ωB97X-D3(BJ) run on an intermediate of the gas-phase protolysis Ru(Me-amd)2(CO)2 + HCl → Ru(Me-amd)Cl(CO)2 + HMe-amd, singlet, whose only reacting bonds are the old Ru-N and the new H-N; HMe-amd: N,N'-dimethylacetamidine, Me-amd: N,N'-dimethylacetamidinate finished: H–N separation for the bond created by the reaction = 1.09 Å, H-N Mayer bond order (bond formed by the reaction) = 0.71
RPBE//r²SCAN+rVV10 run on 6-coordinate surface site on α-AlF3(01-12), reaction AlCl* + F* + SiCl4(g) → AlCl2* + SiFCl3(g) at a top Al atom (originally bonded to 6 F), cell area 1.92 nm² (remark: not checked against measurements; a state may be metastable) finished: reaction energy of ligand uptake = 0.70 eV
r²SCAN with HSE06 band edges run on ordered Hf0.5Zr0.5O2 (#4), Rh atom occupying a Zr lattice site, ordered alloy, under the most favorable growth conditions for the defect, Δμ_Rh = -0.32 eV and Δμ_Zr = -8.68 eV relative to the elemental phases (remark: not checked against measurements) finished: formation energy in the -4 charge state with the Fermi level at the valence band maximum = 16.32 eV, formation energy (EF = Eg/2) = 0.88 eV
r²SCAN+rVV10 on rescaled rev-vdW-DF2 geometries run on substitutional Sc at the Rh site 0.2 Å below the Al/Rh-terminated RhAl(110) surface (remark: the same calculation in rev-vdW-DF2 missed its lab check on pure metals) finished: formation energy of substitutional Sc on the Rh site (referenced to the elemental solids) = 0.77 eV, segregation energy E_seg with respect to the same type of site at a depth of 4.3 Å (negative if this site is favoured) = -1.76 eV
DFT-PBEsol run on hydroxylated α-cristobalite SiO2(101) (single silanols, 4.9 OH/nm²), band of the O-H stretch of weakly hydrogen-bonded OH bonded to Si (the higher in wavenumber of 2 such; 2 modes per cell) at the reacting site before the step Zr-O-H* + HfCl4 → Zr-O-HfCl3* + HCl (earlier: ZrCl4 binds at O-H and loses Cl as HCl, then H2O replaces the grafted group's Cl with OH, releasing HCl (three times)), simulation cell of 1.6 nm² finished: bond length averaged over the stretching bonds = 0.978 Å
RPBE//r²SCAN+rVV10 run on Ge(111), with one H on each top Ge atom, after adsorbing 7.2 O per nm², 1.25 nm² cell (remark: r2SCAN+rVV10 missed its lab check on level shifts) finished: vacuum level offset between the modified and unmodified surfaces (modified minus unmodified), referenced to the bulk-like region of the slab = 0.43 eV
r²SCAN-D4/SMD//B3LYP-D4 run on aqueous cleavage of the Sn-O bond of Sn(CH3)(OH)2-OSn(OH)2CH3 (a cluster model of a tin-oxo resist) by acetic acid, 3 additional explicit H₂O, etchant at 1 mol L⁻¹, path starting with binding of the new group at the metal center (remark: this method missed its lab check; rough, as its top isn't a saddle; the metal has fewer neighbors than in many solids, so may react far more easily than its film; the metal may hold too few waters; ωB97M-V's barriers on metals are below measured ones; forms with a further bridge, which can be much lower, were left out) finished: Gibbs energy of activation at 25 °C taken as the largest increase from the reactants or any preceding minimum = 37.5 kJ mol⁻¹, common logarithm of the transition-state theory (TST) rate per bond per second in 1 molar etchant at 25 °C = 6.2
rev-vdW-DF2 run on Rh(CH2CHCHCH2)Cp adsorbed on Rh(111) precovered with 12.7 H per nm², A = 1.57 nm² (remark: this method missed its lab check on clean surfaces) finished: formation energy (against Rh(CH2CHCHCH2)Cp(g)) = -1.94 eV, change in E_ads with respect to the pristine surface (positive = less strongly bound) = 0.89 eV
DD-r²SCAN run on 4H-SiC (P63mc), Cl on C's site next to N on C's site, in its lowest form at each charge (remark: not checked against measurements) finished: lowest eigenvalue of the elastic dipole tensor in charge state +2, with the Fermi level at the VBM (positive for lattice expansion) = 3.7 eV, intermediate principal value of the force dipole tensor (elastic dipole, positive for dilation of the crystal) in the +2 charge state, EF at the valence band top = 13.0 eV, largest principal value of the elastic dipole tensor in charge state +2 with the Fermi level at the VBM (positive for lattice expansion) = 34.3 eV
r²SCAN+rVV10 run on initially bare amorphous InGaZnO4 surface at an adsorbed HBr coverage of 12.0 nm⁻², cell area 1.16 nm² (remark: a rebuilt layer, which a real surface needn't reach; one patch of a glass that a learned potential made) finished: avg. Bader partial charge prior to modification, surface In binding 1 added Br = 1.92 e, mean Bader charge of surface In bonded to 1 added Br, after modification = 1.80 e, average backbond length to O before the modification for surface In bound to 1 of the added Br (intact backbonds only) = 2.097 Å, post-modification average In–O back-bond distance (unbroken bonds) at surface In sites with 1 added Br = 2.083 Å
DFT-PBEsol run on Cu2Lu (#74) (remark: not checked against measurements) finished: resistivity–mean free path product for transport along a, constant-λ approximation = 8.45 ×10⁻¹⁶ Ω m², resistivity–mean free path product for transport along b, constant-λ approximation = 15.0 ×10⁻¹⁶ Ω m², (ρ₀λ)_c, constant mean free path = 15.3 ×10⁻¹⁶ Ω m², directionally averaged resistivity–mean free path product, constant-λ approximation = 12.0 ×10⁻¹⁶ Ω m²
LAK with a full core hole on r²SCAN geometries run on amorphous In-Zn oxide (In:Zn = 2:1), O atom (neighbours In at 2.04 Å (which has 5 O), In at 2.12 Å (6 O), In at 2.30 Å (6 O), In at 2.42 Å (6 O)), defect-free, quenched sample 2, 1 eV broadening, energy scale calibrated to ZnO's measured peak (remark: not checked against measurements; a learned potential made the glass) finished: O K-edge absorption cross section at the 1st of 3 peaks = 0.84 Mb, oxygen K-edge photoabsorption cross section at peak 2 of 3 = 0.62 Mb, O K-edge absorption cross section at the 3rd of 3 peaks = 0.81 Mb
DFT (r2SCAN) run on rutile O2Sn, Ag atom occupying a Sn lattice site, total magnetic moment 0 μB for q = +1 and 1 μB for q = 0 (remark: from an extrapolated curve; such barriers missed their lab check, and real ones can be far lower) finished: ΔEb for electron capture, q = +1 (classical, from potential energy curves along the configuration coordinate) = 0.23 eV
optB86b-vdW on r²SCAN geometries run on NW2 (#141), Bi atom occupying a W lattice site (remark: not checked against measurements; the host's order may not be its lowest) finished: solution energy of Bi relative to bulk Bi and bulk W = 3.85 eV
r²SCAN+rVV10 run on one Zr atom on a substrate-free GaS single layer with an isolated S vacancy in the uppermost S plane, landing site for approach from below finished: net atomic charge of Zr from Bader analysis = 1.64 e, atomic moment of zirconium by Hirshfeld analysis = 0.00 μ_B, total magnetic moment = 0.0 μ_B, shortest Zr–S distance d_min = 2.41 Å, shortest Zr–Ga distance d_min = 2.60 Å
DFT (r2SCAN) run on K_i in amorphous Ru37Ta37N26, relaxed from the largest voids, site-averaged (remark: a learned potential made the glass) finished: Bader effective charge of K at the easiest hop's saddle, positive for electron loss = 0.66 e, atoms-in-molecules (AIM) volume of K at the saddle of the easiest diffusion jump = 14.5 Å3, magnetic moment on K at the transition state for the lowest-energy-barrier hop = 0 μ_B, K nearest-neighbor distance in the transition state of the easiest hop = 2.45 Å
r²SCAN molecular dynamics run on monoclinic HfO2(-111), initially bare, with O replaced by S at 0.8 per nm², recoil ejection of S from the surface, 1.31 nm² slab at 0 K, outermost S launched along the outward normal, 3 bonds to substrate Hf (remark: not checked against measurements; from the kinematics of one elastic head-on hit from behind, so not a sputtering threshold) finished: minimum He ion energy needed to transfer the threshold recoil energy = 21.5 eV, minimum Ne ion energy needed to transfer the threshold recoil energy = 8.93 eV, minimum Ar ion energy needed to transfer the threshold recoil energy = 8.57 eV, minimum Kr ion energy needed to transfer the threshold recoil energy = 10.6 eV, minimum Xe ion energy needed to transfer the threshold recoil energy = 13.4 eV, electron energy at which the maximum energy transfer T_max equals the threshold recoil energy = 112 keV
HSE06 ΔSCF on r²SCAN geometries run on a-In-Zn-O (cation ratio In:Zn = 5:1), O atom (neighbours In at 2.01 Å (which has 6 O), In at 2.12 Å (6 O), In at 2.16 Å (5 O); 2.68 Å from the defect) at interstitial H (charge -1; as H on metal; nearest metals In at 1.8 Å, Zn at 1.9 Å, In at 2.8 Å, Zn at 2.9 Å and In at 2.9 Å) (remark: not checked against measurements; a learned potential made the glass; usually not the lowest form at this charge; without the cell's charged background, about 0.2 eV higher per unit of positive charge) finished: core-electron binding energy shift ΔCEBE of O 1s from the O mean in the defect-free film = -0.62 eV
PBEsol on HSE06 geometries run on A-La2O3, Cr atom occupying a La lattice site, charge -1, spin 2, about C1 symmetry, nucleus: O with 1 Cr at 2.11 Å and 5 La at 2.67 to 2.97 Å, 2.11 Å from the atom with the most spin finished: ¹⁷O Fermi contact term = 0.78 MHz, axial component of the ¹⁷O hyperfine tensor, (A∥ − A_iso)/2 = 1.55 MHz, electric quadrupole interaction constant eQV_zz/h of O-17 = -2.18 MHz, atomic spin population (Voronoi partitioning) = 0.041 electrons
ωB97M-V//ωB97X-D3(BJ) run on gas-phase dissociative ionization e⁻ + CoCp(CO)(py) → CoCp(py)⁺ + CO + 2 e⁻, py: pyridine (remark: not checked against measurements; a ground state's spin is unsure) finished: thermochemical threshold Eth(0 K) = 6.46 eV
DFT (LDA) run on wurtzite Al0.75Sc0.25N with zirconium substituted on 6.25% of cation sites and a compensating cation-vacancy concentration of 2.08% of cation sites, uniform switching path through layered-hexagonal, (0001) film, ε_biax = +1%, one quasirandom Al32Sc12Zr3N48 cell (remark: the same calculation in r2SCAN+rVV10 missed its lab check; real films switch at far lower fields) finished: intrinsic Ec from the steepest slope of the path (forward) = 13.1 MV/cm, intrinsic switching field from the maximum slope of the energy path, backward = 12.4 MV/cm
hybrid DFT (HSE06) run on bixbyite In2O3 (Ia-3), Os on In's site, charge +1, spin 1, on the In site with 6 O at a mean 2.18 Å, about Ci symmetry, nucleus: In with 6 O at 2.12 to 2.29 Å, 3.35 Å from the atom with the most spin, mean of 2 alike (remark: the sign means little, as η is near 1) finished: ¹¹⁵In nuclear quadrupole coupling constant = 131 MHz, nuclear quadrupole coupling asymmetry η = 0.98
r²SCAN+rVV10 run on Cl-terminated Si(111) (one Cl per top-layer Si atom), surface Cl atom (bonded to Si; 3.3 Å above the adsorbate-free surface's top heavy atom) beside reacted ClF3 (split into Cl (on Si), 2 × F (on Si) and Cl2FSi (with Cl2Si from the slab, with no bond to the surface)), θ = 0.87 nm⁻² (remark: other products may be lower) finished: d_Cl-Si = 2.01 Å
LAK on r²SCAN+rVV10 geometries run on heavily As-doped γ-InSe (R3m), [As] = 3.4×10²⁰ cm⁻³ (2% of Se sites), layered bulk, q = 0 dopants in a periodic supercell, site adjacent to 3 In on the −z side of its layer, cell fixed at the host r2SCAN+rVV10 lattice, dopant site 3m, spin-orbit coupling not included (remark: not checked against measurements; another form is close in energy, and other methods may prefer it) finished: Fermi level position below the VBM in a rigid-band model of the undoped host with the same number of holes = 0.237 eV, Fermi-level density of states N(EF) for the same number of holes in rigid host bands = 2.4e+21 per eV per cm³
PBEsol (partly with r²SCAN force constants) + T-matrix and Boltzmann transport run on zinc-blende BP (F-43m), interstitial Al, charge +2, 1 unpaired electron, no free-carrier scattering, 1e20 defects/cm³ (remark: the same calculation in r2SCAN missed its lab check on dopants that give free carriers; leaves out scattering by the defect's spin or reorientation; from a small supercell, whose images affect the defect strongly; sensitive to a small gap between the defect's levels) finished: relative reduction in κph (300 K) = 55 %, Δ(1/κ) at 300 K = 2.5 m K/kW
HSE06 on r²SCAN geometries run on a-In-Ga-O (cation ratio In:Ga = 2:1), In atom (bonded to 5 O; 3.63 Å from the defect) at interstitial H (charge -1; as H on metal; nearest metals In at 1.8 Å, Ga at 2.5 Å, Ga at 2.8 Å, Ga at 2.9 Å and Ga at 3.0 Å) (remark: such values missed their lab check, which had only other elements; a learned potential made the glass; usually not the lowest form at this charge; includes a lasting rearrangement of the glass) finished: ¹¹⁵In nuclear quadrupole coupling constant (C_Q) = 217 MHz
r²SCAN+rVV10 run on amorphous LaAlO3, reaction La-O + H2 → La-H + H-O of one molecule with one La-O bond, at one 2.5 Å bond picked as typical, with the attacked La bonded to 8 O, and the leaving O to 1 Al and 3 La at angles of 92°, 98° and 104° to the bond, with the molecule beside it, before it reacts (remark: a learned potential made the glass; other bonds change too) finished: La–O distance for the scissile bond (attacked to departing atom) = 2.49 Å, La–H distance (attacked atom to the molecule's attacking atom) = 3.44 Å, H···H distance (attacking atom of the molecule to transferred atom) = 0.75 Å, O(leaving)–H(transferred) distance = 2.41 Å
hybrid DFT (HSE06) run on Bi3SbTe6 (#166), interstitial Zn, ordered alloy (remark: a further charge may be stable; a lower state may be missing; this method missed its lab check) finished: highest stable charge state = 2 e, minimum stable charge q_min = 0.00 e
r²SCAN+rVV10 run on clean InN(10-10) surface, reaction PH3(g) → PH2* + H* (dissociative adsorption; PH2 goes to the N atom and H to the In atom) at two bonded surface atoms (bare In and bare N), surface supercell of 1.61 nm² finished: q_Bader of the reacting In atom at the TS = 1.28 e, q_Bader of the reacting N atom at the TS = -1.84 e, q_Bader of the reacting P atom at the TS = 2.11 e, q_Bader of the reacting H atom at the TS = -0.35 e
DFT (r2SCAN) run on AlP (#216), pure shear stress on the (111) plane in the [1-10] direction finished: ε⊥ (normal to the slip plane) at shear strain γ = 21% = -0.1 %, ε⊥ (normal to the slip plane) at shear strain γ = 24.5% = -0.4 %, ε⊥ (normal to the slip plane) at shear strain γ = 28% = -0.7 %, ε⊥ (normal to the slip plane) at shear strain γ = 31.5% = -1.0 %, ε⊥ (normal to the slip plane) at shear strain γ = 35% = -1.4 %, ε⊥ (normal to the slip plane) at shear strain γ = 38.5% = -2.0 %
r²SCAN-D4//ωB97X-D3(BJ) run on the reactant complex of the gas-phase ligand exchange Ti(C2H5)F3 + Zn(C2H5)2 → Ti(C2H5)2F2 + Zn(C2H5)F, singlet (remark: not checked against measurements) finished: relative enthalpy ΔH at 298 K (isolated reactants taken as zero) = -19.2 kJ mol⁻¹
rev-vdW-DF2 run on solid Cu(C10H12NO)2 (C10H12NO has SMILES CC(C)N=c1cccccc1[O-]), molecular solid, space group P41212, 4 formula units in the primitive cell (remark: this method missed its lab check on differences between like compounds) finished: zero-point energy change on sublimation = -3.8 kJ mol⁻¹